{"formula": "orthorhombic SnPb₂S₃", "sg": "Pmmn", "case": "+0.5% (001) biaxial strain", "xc": "rMS-RPBEl", "mean atomic volume [Å3/atom]": 27.4}
{"formula": "Co2IrPd", "sg": "P21/m", "xc": "optB88-vdW", "density of states N(E) averaged over approximately E_F ± 0.2 eV [states/eV per atom]": 1.288, "spin polarisation near the Fermi level [%]": -19.32, "maximum local spin moment [μ_B]": 1.749}
{"formula": "trigonal InBNSb", "sg": "P3m1", "xc": "HSE06 hybrid DFT", "remark": "doubtful: it includes the strain energy of another functional's geometry", "enthalpy of formation [eV/atom]": 0.43}
{"formula": "beta-tridymite SiO2", "sg": "P63/mmc", "xc": "DFT (PBEsol)", "remark": "doubtful", "hole conductivity effective mass (directional harmonic mean) [mₑ]": 1.458}
{"formula": "triclinic C₁₂H₃₆Cl₁₂O₆S₆Tc₃", "sg": "P1̄", "case": "at 3 gigapascals", "xc": "HSE06 hybrid DFT", "magnetization M [Bohr magnetons per atom]": 0.12}
{"formula": "tetragonal NiHf₄Ta₅", "sg": "P4/mmm", "xc": "PET-OMat-S (machine-learned potential)", "G_H [GPa]": 21.39, "isotropic Young's modulus in the Voigt–Reuss–Hill (VRH) scheme [GPa]": 61.03, "elastic tensor component C11 [GPa]": 200.9, "elastic tensor component C12 [GPa]": 74.02, "elastic tensor component C13 [GPa]": 135.8, "elastic tensor component C33 [GPa]": 160.7}
{"formula": "FeCl2F6", "sg": "R-3", "case": "on the lattice of OsCl2F6", "xc": "rev-vdW-DF2", "spin polarisation near the Fermi level [%]": 93.24, "maximum local spin moment [μ_B]": 2.259}
{"formula": "orthorhombic RhCaS₃", "sg": "Cmcm", "xc": "r2SCAN meta-GGA", "enthalpy of formation [eV/atom]": -1.11}
{"formula": "monoclinic NbOBrI₂", "sg": "C2/m", "case": "at 4 gigapascals", "xc": "HSE06+D3", "computed bandgap [eV]": 1.48}
{"formula": "monoclinic CdAg₂SiS₃Te", "sg": "Cm", "case": "+0.8% (001) biaxial strain", "xc": "HSE06 hybrid DFT", "computed minimum direct energy gap [eV]": 1.729, "hole conductivity effective mass (directional harmonic mean) [mₑ]": 0.791, "E_strain [meV atom⁻¹]": 0.499, "average of the two in-plane principal stresses (tension taken as positive) [GPa]": 0.451}
{"formula": "trigonal LiRbGeF₆", "sg": "P312", "xc": "HSE06 hybrid DFT", "mean atomic volume [Å3/atom]": 15.8}
{"formula": "O2ClF", "sg": "Cc", "xc": "r²SCAN+D3(BJ)", "hole conductivity effective mass (directional harmonic mean) [mₑ]": 3.606}
{"formula": "cubic PbWO₄", "sg": "P2₁3", "case": "lattice parameters set to WSnO₄ values", "xc": "HSE06 hybrid DFT", "computed bandgap [eV]": 5.67, "experimental value": "unstrained PbWO4 (scheelite, I41/a): band gap 3.9 eV"}
{"formula": "tetragonal Bi₄Sc₅S", "sg": "I4/mmm", "case": "lattice parameters set to Sc₅Sb₄S values", "xc": "HSE06 hybrid DFT", "density of states N(E) averaged over approximately E_F ± 0.2 eV [states/eV per atom]": 0.207}
{"formula": "rhombohedral AlRu₄Nb₂Ti", "sg": "R3̄m", "xc": "TM", "density of states N(E) averaged over approximately E_F ± 0.2 eV [states/eV per atom]": 0.358}
{"formula": "tetragonal GaMnSc₂", "sg": "P4/mmm", "xc": "r2SCAN meta-GGA", "density of states N(E) averaged over approximately E_F ± 0.2 eV [states/eV per atom]": 0.790, "mean carrier speed at the Fermi energy [10⁵ m/s]": 3.245, "spin polarisation near the Fermi level [%]": -36.71, "G_H [GPa]": 43.56, "isotropic Young's modulus in the Voigt–Reuss–Hill (VRH) scheme [GPa]": 109.2, "elastic tensor component C11 [GPa]": 105.1}